Simulation summary

According to rev-vdW-DF2, Ru(PhEt)(chd) adsorbed on Ru(0001) precovered with 5.0 H per nm² (1.59 nm² cell, PhEt: ethylbenzene, chd: 1,3-cyclohexadiene) (remark: the search may have missed a lower arrangement of the layer) has a shortest bond from adsorbate C to surface Ru of 2.22 Å, a longest C-C bond length within the adsorbate of 1.54 Å and a longest Ru-C bond length within the adsorbate of 2.33 Å.
At the LAK on r²SCAN geometries level, InP (space group F-43m) doped with 7.3×10²⁰ cm⁻³ C occupying 3.7% of the P sublattice (periodically repeated neutral impurity, at the pure host's r2SCAN+rVV10 lattice constants, SOC not included) (remark: the same calculation in HSE06 missed its lab check) shows a theoretical change in the band gap (undoped host with as many holes in jellium) of 0.011 eV, a rise of the absorption edge (undoped host with as many holes in jellium) of 0.358 eV, an optical effective mass (undoped host with as many holes in jellium) of 0.558 m_e and a unscreened plasma energy (undoped host with as many holes in jellium) of 1.34 eV.